Crystal, System, Method, Remark, Result
vacuum-separated Hf0.5Zr0.5O2 (001) slab containing 6 cation planes and constructed from the non-centrosymmetric orthorhombic structure (space group Pca2_1), "polar axis c, Hf and Zr in alternate planes, 1×2 cell, with 2 × (OH⁻ added on the positive face and H⁺ added on the negative face), doped with 2 Lu for Hf and 1 O vacancy per 53 Å² cell, dopants in the outermost cation layer at the polarization's positive face", PBEsol on r2SCAN+rVV10 geometries, not checked against measurements; includes a lasting rearrangement of the host; sensitive to the arrangement of H, E_vac offset change vs. undoped film (P+ face minus P− face) 0.44 eV
"TiN(111), with a full layer of NH in the places of the next N", "C atom (in C7H13N2Ti; bonded to H, 2 C and Ti; one of 5 alike) of the adsorbed product of the step N-Ti(C5H5)(NMe2)2* + NH3 → N-Ti(C5H5)(NH2)(NMe2)* + HNMe2 (earlier: TiCp(NMe2)3 binds at N-H and loses NMe2 as HNMe2), coverage 1.08 per nm²", r2SCAN ΔSCF on r2SCAN+rVV10 geometries, not checked against measurements; an idealized termination; the product may have lower forms, "initial-state part of the C 1s shift (relative to C bonded to H, 2 C and Ti in gaseous TiCp(NMe2)3, after adding the adsorbate-free surface's work function) -0.28 eV"
AlF3, "recoiling Al atom, α-AlF3 structure, bonded to 6 F, 176-atom cell at 0 K, kicked along [1 -0.14 -0.86 -0.18], 22° from pointing at a bonded neighbour, on a line that passes 0.5 Å from the F atom 4.1 Å ahead, one trajectory after a recoil of 56.3 eV", PBEsol on r2SCAN geometries, not checked against measurements, stored defect energy after relaxation 5.31 eV
a Si dangling bond (backed by three C) with added NH2 near the interface of nitrided SiO2 on the polar faces of 4H-SiC, "0.7 Å into the 4H-SiC from interface 1, the Si face, (0001), of 4H-SiC against nitrided SiO2", HISS, "one site in one model; the site was built around H, so may be tight; a lower structure may be missing; its depth differs with its charge; not checked against measurements", "passivation reaction energy (negative if exothermic) exchanging atoms with N2 molecules and H2 molecules (Fermi level at mid-gap of 4H-SiC) -3.21 eV; passivation energy using NH3, liberating 1/2 H2, negative when exothermic, with EF at gap centre of 4H-SiC -1.98 eV"